crystal & symmetry & experimental value & functional & remark & theoretical band gap [eV] \\
\hline
O9 V2 W2 & R-3c & - & HSE06 & - & 0.7 \\
Ba1 Bi3 F4 I1 Te3 & P3m1 & - & HSE06 & - & 1.8 \\
Na2HgZnAs2 & P21/m & - & r²SCAN+rVV10 & - & 0.0 \\
Al1 Ca3 O12 Tb1 Ti3 & Ibca & - & B3LYP & 4f levels left out & 4.4 \\
Ti4MnC3 & P63/mmc & - & r2SCAN & - & 0.0 \\
calcium nitride & R32 & Ca3N2 (α, anti-bixbyite, Ia-3): band gap = 1.55 eV & DD-RSH-CAM & - & 1.6 \\
ErNi2ScO5 & P2/c & - & HSE06 & 4f levels left out & 4.5 \\
Hg2 Te5 Zn3 & P-4m2 & - & r²SCAN+rVV10 & - & 0.4 \\
Al1 Mn1 Si1 & P4/nmm & - & r2SCAN & - & 0.0 \\
Mg1 P1 Rb1 & P4/nmm & - & r2SCAN & - & 2.1 \\
As2 La1 Li1 Sr1 & P6₃mc & - & HSE06 & - & 1.1 \\
Fe1 Ga1 In1 N4 Y1 & Pca2₁ & - & r2SCAN & - & 0.5 \\
Ba2 P4 Si1 & I-42d & - & HSE06 & - & 1.6 \\
Bi2 S6 Sn1 Zr1 & P2₁/m & - & r²SCAN+rVV10 & - & 1.3 \\
Fe8 H6 O15 & C2 & - & r²SCAN+U+rVV10 & - & 2.4 \\
F6 H1 Na1 Ti1 & P-1 & - & HSE06 & - & 6.7 \\